Ag2 Cu1 P1 Se4 (#82) was studied in rev-vdW-DF2 (remark: doubtful: it includes the strain energy of another functional's geometry), where its formation enthalpy equals -0.07 eV/atom.
In1 S3 Sb1 (#12) (biaxial ε$_∥$ = +0.5%, (100) plane) was studied in r2SCAN+D3(BJ) (remark: without LO-TO splitting), where its highest phonon wavenumber at q = 0 (without LO–TO splitting) equals 319 1/cm.